First-principles data

compound, space group, system, theory, remark, result
amorphous In-Ga-Zn oxide (In:Ga:Zn = 1:3:2), -, "Zn atom (bonded to 4 O; 2.38 Å from the defect) at interstitial H (charge -1; as a hydroxyl; nearest metals Zn at 2.4 Å, Zn at 2.4 Å, Zn at 2.4 Å, Ga at 2.6 Å and In at 2.7 Å)", LAK on r²SCAN geometries, "such values missed their lab check; a learned potential made the glass; metals trap two of the electrons, and in HSE06 such forms are almost never as stable as charge +1; includes a lasting rearrangement of the glass", electric quadrupole interaction constant C_Q(⁶⁷Zn) -25.3 MHz
atomic Cl adsorbed on Ru/Si-terminated CsCl-type RuSi(110) precovered with 3.1 PF3 per nm², -, lateral cell area: 0.97 nm², rev-vdW-DF2, this method missed its lab check on clean surfaces, adsorption energy E_ads (negative = bound) -2.99 eV; adsorption energy penalty vs. the clean surface (positive = weaker binding) 0.05 eV
amorphous Ta2O5 with a surface OH concentration of 4.7 per nm², -, "reaction O-Hf(NMe2)3* + H2O → O-Hf(NMe2)2(OH)* + HNMe2 (co-reactant's ligand exchange; following O-H* + Hf(NMe2)4 → O-Hf(NMe2)3* + HNMe2; the grafted Hf is bonded to one O and one OH of the surface), lateral cell area of 1.27 nm²", r²SCAN+rVV10, this method missed its lab check on barriers; a barrierless path may exist; a lower path may exist; one patch of a glass that a learned potential made; other bonds change too; the starting surface has a lower form, "E_b,rev referenced to the adsorbed products 1.02 eV; ΔE‡_overall, largest rise from any state to a subsequent one, desorption step included 0.49 eV"
rutile stannic oxide, P42/mnm, "Re substituting for Sn, spin state with total moment 2 μB for defect charge +1 and 3 μB for defect charge 0", HISS, -, mass-weighted structural difference ΔQ = (Σ m_i ΔR_i²)^½ between charge states +1 and 0 1.36 amu^½ Å; maximum displacement of any atom between the q = +1 and q = 0 geometries 0.10 Å
TiSi2, Cmcm, "I trapped at a vacancy of Si, the lowest of the inequivalent Si sites, I next to 4 Ti and 8 Si", r2SCAN, -, shortest I-Ti interatomic distance 2.70 Å; shortest I-Si interatomic distance 2.73 Å; I–vacancy distance (vacancy on the nearest ideal Si site) 0.00 Å
zinc-blende gallium(III) arsenide, F-43m, "W substituting for Ga, charge +1, spin 1, about Td symmetry, nucleus: As with 4 Ga at 2.45 to 2.46 Å, 4.72 Å from the atom with the most spin, mean of 12 alike", DD-PBE0 on HSE06 geometries, -, quadrupole coupling constant e²qQ/h of ⁷⁵As -3.70 MHz; site spin magnetisation (Voronoi-cell integration) 0.005 electrons
m-hafnium dioxide, -, "W in an interstitial position, spin state with total moment 0 μB for defect charge +2 and 1 μB for defect charge +1", HSE06, "other motions may carry the capture; the host also self-traps holes; such barriers missed their lab check, and real ones can be far lower", Marcus barrier height for hole trapping at the defect with charge +1 1.21 eV
gas-phase ion-pair formation e⁻ + As(OH)(OiPr)2 → As(OiPr)2⁺ + OH⁻ + e⁻, -, -, r²SCAN-D4//ωB97X-D3(BJ), not checked against measurements, thermochemical onset at 0 K 8.70 eV
Ir(111)-(2×2) with 0.25 ML of O in fcc sites, -, "Cl atom (in Cl4Nb; bonded to Nb, and to Ir of the surface; Cl-Nb 2.82 Å, Cl-surface Ir 2.41 Å) of reacted NbCl5 (split into Cl4Nb (on Ir and O) and Cl (on Ir)), adsorbed at a surface density of 0.98 × 10¹⁴ per cm²", r²SCAN+rVV10, other products may be lower, "height along the surface normal, measured from the adsorbate-free slab's topmost heavy atom 1.2 Å"
4H-silicon carbide, P63mc, "Ca substituting for Si, 4H polytype, charge +1, spin 3/2, on the quasi-cubic site of Si, about Cs symmetry, nucleus: C with 4 Si at 1.87 to 1.90 Å, 2.79 Å from the atom with the most spin, mean of 3 alike", HSE06, a state with opposed spins is lower; the ground state is unsure, ¹³C hyperfine tensor eigenvalue with the smallest absolute value 3.33 MHz; ¹³C hyperfine tensor eigenvalue with the second-largest absolute value 3.42 MHz; ¹³C hyperfine principal value A_zz (largest in magnitude) 9.29 MHz; core spin-polarisation contribution to the ¹³C Fermi contact term -2.04 MHz
the reactant complex of the gas-phase protolysis InF3 + CH3CH2OH → In(CH3CH2O)F2 + HF, -, singlet, r²SCAN-D4//ωB97X-D3(BJ), not checked against measurements, "H_rel (298 K, separated reactants as zero) -116.8 kJ/mol"
solid Li2Pb2(OtBu)6, -, "molecular crystal, sp. gr. P21/c, Z(primitive) = 2", rev-vdW-DF2, -, nearest Pb–Pb distance between neighbouring molecules 4.19 Å
alpha-quartz silicon dioxide, -, "F–S complex (F_i–S_O), charge state +1, C1 symmetry", RPBE at r²SCAN's lattice, -, F–S bond length at the defect 1.645 Å
aqueous-phase HCl attack cleaving the Ti–N linkage of the Ti(OH)3-NH2 cluster representing an oxidized titanium nitride surface, -, "route starting with metal binding of the new group, in 1 M pre-associated etchant with 3 extra explicit solvent waters", ωB97M-V/C-PCM//B3LYP-D4, "this method missed its lab check; the metal has fewer neighbors than in many solids, so may react far more easily than its film; the metal may hold too few waters; ωB97M-V's barriers on metals are below measured ones", largest free energy barrier at 25 °C measured from the reactants or any preceding minimum 39.4 kJ/mol; log10(k_Eyring/s⁻¹) per bond at 25 °C with 1 mol/L pre-associated etchant 5.9
first saddle point along the reaction coordinate for In–O cleavage by HF2⁻ in water (In2O3 modeled as an In(OH)2(H2O)-OIn(OH)2(H2O) cluster), -, "3 further explicit waters, etchant at 1 mol/L, a path on which the metal first binds the new group; at this point: In-F forms and In-O breaks", ωB97M-V/SMD//B3LYP-D4, -, WBI of the In–O bond to the leaving group 0.40; intrinsic atomic orbital (IAO) charge on the In center 1.57 e; partial charge on the leaving oxygen from intrinsic atomic orbital analysis -0.90 e; Wiberg bond index (WBI) for the incipient In–F bond 0.15
bixbyite In2O3, Ia-3, "Ga on In's site next to Zn on In's site, charge 0, spin 1/2, on the In site with 6 O at a mean 2.18 Å and the In site with 6 O at a mean 2.19 Å, about C1 symmetry, nucleus: In with 6 O at 2.13 to 2.21 Å, 2.21 Å from the atom with the most spin", DD-PBE0 on HSE06 geometries, "a lower, rearranged state exists", ¹¹⁵In nuclear quadrupole coupling constant -140 MHz; site spin magnetisation (Voronoi-cell integration) -0.008 electrons
ZnS, F-43m, "Cu on Zn's site at the S core of the 30° Shockley partial, Burgers vector 1/6⟨112⟩, line along ⟨110⟩, glide plane (111), core structure: glide set, unreconstructed, one defect per 15.2 Å of line", r2SCAN, -, "nearest-neighbour distance of Cu in the bulk, charge state -1 2.30 Å; net charge on the copper atom from Löwdin population analysis, for the bulk defect with total charge -1 0.68 e"
In-Ga-O in the amorphous phase (In:Ga at. ratio 3:1), -, "O atom (bonded to 3 In; 3.54 Å from the defect) at an O vacancy holding one H (charge +1; as H on metal; the missing O was bonded to 3 In and 1 Ga; nearest metals In at 2.1 Å, Ga at 2.2 Å, In at 2.2 Å, In at 2.5 Å and In at 3.4 Å)", r2SCAN, "not checked against measurements; a learned potential made the glass; without the cell's charged background, about 0.2 eV higher per unit of positive charge; with the core hole its sign may differ", "initial-state O 1s core-level shift (CLS) from the mean O binding energy in the defect-free film -0.55 eV; O 1s binding energy shift in the initial-state approximation, relative to the same atom without the defect 0.08 eV"
"intermediate in NH3-assisted hydrolysis of the Si-N bond of Si(CH3)2(NH2)-NHSiH3, a SiCN cluster model, in aqueous solution", -, "3 further explicit waters, etchant at 1 mol/L, associative path; at this point: adduct", B3LYP-D4/C-PCM, -, Si–N distance to the leaving group 1.749 Å; Si–O bond distance (new bond) 1.774 Å; angle between the newly bound group and the leaving group at the reaction center 95 °
beta-silicon nitride, -, "Pd substituting for Si, charge -2, spin 1, about Cs symmetry, nucleus: N with 2 Si at 1.62 to 1.64 Å and 1 Pd at 2.03 Å, 2.03 Å from the atom with the most spin, mean of 2 alike", r²SCAN on HSE06 geometries, -, ¹⁴N nuclear quadrupole coupling constant -1.28 MHz; site spin magnetisation (Voronoi-cell integration) 0.109 electrons
gaseous FeBr(CO)3, -, name: bromotricarbonyliron, binary-encounter-Bethe (BEB) theory on G0W0 levels//ωB97X-D3(BJ), not checked against measurements; a ground state's spin is unsure, total cross section for ionization by electron impact at 10 eV 0.279 Å²; total cross section for ionization by electron impact at 12 eV 1.20 Å²; total cross section for ionization by electron impact at 15 eV 2.60 Å²; total cross section for ionization by electron impact at 20 eV 5.31 Å²; total cross section for ionization by electron impact at 30 eV 10.2 Å²; total cross section for ionization by electron impact at 50 eV 14.8 Å²
protonolysis reaction SiCl3CH3(g) + HCl(g) → SiCl4(g) + CH4(g), -, -, CCSD(T)//ωB97X-D3(BJ), -, ΔH_r(T = 298 K) -69.0 kJ/mol
reaction Al(N(CH3)2)(dmap)* → Al(N(CH3)2)* + dmap* on Al-terminated NiAl(100), -, dmap: 1-dimethylamino-2-propoxide, harmonic transition-state theory on rev-vdW-DF2, "this method missed its lab check on barriers; only an estimate, as no saddle converged", log₁₀ of the forward rate constant k_f (s⁻¹) at 200 °C 3.5; log₁₀ of the forward rate constant k_f (s⁻¹) at 300 °C 5.3; log₁₀ of the forward rate constant k_f (s⁻¹) at 400 °C 6.6; log10 of the backward rate constant in site⁻¹ s⁻¹ at 300 °C and unit coverages 4.8
HCOOH* → COOH* + H* step on an Ru(0001) slab with 1.9 chd per nm² already adsorbed, -, "1.59 nm² cell, chd: 1,3-cyclohexadiene", RPBE//rev-vdW-DF2, any barrier to entering the layer is left out, "E_a,app (from the gas-phase reactant) 0.56 eV"
fluorinated (-111) surface of monoclinic ZrO2 with 18.0 F atoms per nm², -, "reaction Zr(C2H5)* + 3 F* → Zr vacancy + ZrF3(C2H5)(g) at a top Zr atom (originally bonded to 6 F; already out on the surface, 6.4 Å from its lattice site), with surface reconstruction, 1.33 nm² surface cell", HSE06-D3(BJ)//r²SCAN+rVV10, "not checked against measurements; includes a rearrangement of the surface; the surface has many rebuilt forms, and lower ones may exist; the surface is metastable, as it has a lower form", energy cost of releasing the etch product from the surface into the gas phase 2.36 eV
hfac adsorbed on Al/Cu-terminated η2-CuAl(001) (axes b < c < a), -, hfac: hexafluoroacetylacetonate, optB88-vdW//rev-vdW-DF2, "the same calculation in rev-vdW-DF2 missed its lab check; some starts fell apart, so it may be short-lived", formation energy w.r.t. H2O(g) + CH4(g) + HF(g) + H2(g) 6.11 eV
amorphous oxide with a metal composition of In:Ga:Zn = 2:1:3, -, "H atom (neighbours Zn at 1.59 Å (which has 3 O), In at 2.19 Å (5 O); nearest O at 2.51 and 2.69 Å) at an O vacancy holding two H (charge 0; as two H on metals; the missing O was bonded to 1 Ga and 3 Zn; nearest metals Zn at 1.9 Å, Zn at 2.0 Å, Zn at 2.5 Å, Ga at 3.2 Å and Zn at 3.3 Å)", r2SCAN, "such values missed their lab check, which had only other elements; a learned potential made the glass", NQCC C_Q for ²H 0.056 MHz; η (EFG) 0.30
amorphous Ga-Zn oxide (Ga:Zn = 1:1), -, "O atom (bonded to 1 Ga and 2 Zn; 3.67 Å from the defect) at an O vacancy (charge +2; the missing O was bonded to 4 Zn; nearest metals Zn at 1.8 Å, Zn at 2.1 Å, Zn at 2.4 Å, Zn at 2.5 Å and Ga at 3.0 Å)", r2SCAN, "not checked against measurements; a learned potential made the glass; without the cell's charged background, about 0.2 eV higher per unit of positive charge; with the core hole its sign may differ", "initial-state O 1s core-level shift (CLS) from the mean O binding energy in the defect-free film -0.28 eV; O 1s binding energy shift in the initial-state approximation, relative to the same atom without the defect -0.14 eV"
amorphous In-Ga-Zn oxide (In:Ga:Zn = 1:1:2), -, "In atom (bonded to 5 O; 3.31 Å from the defect) at an O vacancy (charge +2; the missing O was bonded to 4 In; nearest metals In at 2.3 Å, In at 2.4 Å, In at 2.4 Å, Zn at 2.8 Å and In at 3.3 Å)", HSE06 on r²SCAN geometries, "such values missed their lab check, which had only other elements; a learned potential made the glass; includes a lasting rearrangement of the glass", C_Q(¹¹⁵In) -176 MHz
BPSG dielectric containing three boron and two phosphorus atoms per 14 silicon atoms (represented by Si28B6P4O75), -, "reaction P-O + CH3OH → P-OCH3 + H-O of one molecule with one P-O bond, at one 1.56 Å bond of the attacked PO4 unit, selected for low transition-state energy, the leaving O bridging 1 P and 1 Si at an angle of 147°", rev-vdW-DF2 on r²SCAN+rVV10 geometries, not checked against measurements; the glass is a bond-switching model, energy of the pre-reaction complex relative to the gas-phase molecule and the bare glass -0.55 eV
tantalum mononitride, P-62m, "P in an interstitial position, P kicks out one N and occupies its site, PH3 and H2 partial pressures of 1 bar each, neglecting compound formation", PBEsol on rescaled r²SCAN geometries, "not checked against measurements; the small cell strains the interstitial, raising its energy", "log₁₀ c_eq (dissolved P atoms per host atom, T = 100 °C) -61.1; log₁₀ c_eq (dissolved P atoms per host atom, T = 400 °C) -33.6; log₁₀ c_eq (dissolved P atoms per host atom, T = 800 °C) -20.7"
(001)-oriented SrTiO3/CaTiO3 perovskite superlattice, -, "alternating 3 and 1 cation planes, zero stress", r²SCAN+rVV10, not checked against measurements, formation energy relative to 0.75 perovskite SrTiO3 + 0.25 perovskite CaTiO3 36.7 meV per formula unit